Calculated properties

With dielectric-dependent range-separated hybrid r2SCAN, we obtain for Se-substitutional Ti in freestanding ML 2H-MoSe2 a thermodynamically stable charge state with the Fermi level at mid-gap of 0.00 e, a largest stable q (signed) of 1 e and a minimum stable defect charge q_min of -1 e.

With r2SCAN+rVV10, we obtain for a vacancy of S in free-standing monolayer 1T-PtS2 a thermodynamically stable charge state with the Fermi level at mid-gap of 0.00 e.

With dielectric-dependent range-separated hybrid r2SCAN, we obtain for substitutional H on the Se site in freestanding 1T-SnSe2 monolayer a thermodynamically stable charge state with the Fermi level at mid-gap of 1 e, a largest stable q (signed) of 1 e and a minimum stable defect charge q_min of -1 e.

Calculations on interstitial Mn inside the layer in free-standing monolayer 2H-WS2 with dielectric-dependent range-separated hybrid r2SCAN (remark: a charge is only barely stable) yield a thermodynamically stable charge state with the Fermi level at mid-gap of 1 e, a largest stable q (signed) of 1 e and a minimum stable defect charge q_min of -2 e.

With r2SCAN+rVV10, we obtain for Re on Mo's site in free-standing monolayer MoSSe (Janus 2H) a thermodynamically stable charge state with the Fermi level at mid-gap of 1 e.

Calculations on an adatom of Ni on free-standing monolayer GaS with r2SCAN+rVV10 yield a thermodynamically stable charge state with the Fermi level at mid-gap of 0.00 e.

Calculations on S-substitutional Cl in freestanding ML 2H-MoS2 with rev-vdW-DF2 (remark: a further charge may be stable) yield a thermodynamically stable charge state with the Fermi level at mid-gap of 1 e.

With rev-vdW-DF2, we obtain for Cl_S substitutional impurity in unsupported Janus monolayer WSSe with 2H structure a thermodynamically stable charge state with the Fermi level at mid-gap of 1 e.